First-principles data

1. MnCa5O6 in No. 12: r2SCAN+U (remark: without LO-TO splitting) highest-frequency Γ mode without LO–TO splitting 530 cm-1
2. C2H5N3NaO4PS in P-1: r2SCAN+rVV10 (remark: without LO-TO splitting) highest-frequency Γ mode without LO–TO splitting 3579 cm-1
3. urusovite CuAlO5As: r2SCAN meta-GGA (remark: without LO-TO splitting) highest-frequency Γ mode without LO–TO splitting 972 cm-1
4. TiMg2Y3S8 in No. 166: r2SCAN meta-GGA (remark: without LO-TO splitting) highest-frequency Γ mode without LO–TO splitting 360 cm-1